oxygen vacancy in amorphous In–Ga–Zn–O (In:Ga:Zn = 1:3:2), sample #6, 168 atoms by HSE06 (relaxed in HSE06) + transition-state theory with r2SCAN prefactors (remark: a learned potential made the glass; not checked against measurements) => E_a from an Arrhenius fit of the defect diffusivity over 100–400 °C, charge state +2 1.72 eV, log10 of the frequency factor D_0 for diffusion in cm²/s, charge +2, 100–400 °C -2.5
polar orthorhombic (Pca21) ZrO2 with Ti on 6.25% of the cation sites, (111) film with ε_xx = ε_yy = -1% in the film plane, one Zr30Ti2O64 SQS supercell, homogeneous reversal via space group Pbcm, O atoms traversing the cation planes by DFT (r2SCAN) (remark: not checked against measurements) => activation barrier for ferroelectric switching 123.5 meV per formula unit, relative energy of the reversed state (initial state = 0, dopants not redistributed) -2.4 meV per formula unit, spontaneous polarization P_s (half the switched charge along c) 68.8 μC/cm²
H_ad–Ta_Mo complex, free-standing 2H-phase MoS2 single layer by r2SCAN+rVV10 + SOC (remark: the same atoms are lower as another defect; such values missed their lab check) => (0/−1) level relative to the valence band maximum 1.93 eV, (0/−1) level's depth below the conduction band minimum -0.20 eV, CTL (0/-1) w.r.t. vacuum -4.20 eV
Ru(0001)-p(2×2)-O (θ = 1/4, hcp sites), Cl atom (in Cl3OW; bonded to W, and to Ru of the surface; one of 2 alike) of reacted WOCl4 (split into Cl3OW (on O and Ru) and Cl (on Ru)), 0.99 nm⁻² coverage by r2SCAN+rVV10 (remark: other products may be lower) => bond length d(Cl-W) 2.46 Å, Cl–Ru(surf) bond length 2.45 Å, height relative to the topmost heavy atom of the surface before adsorption 1.2 Å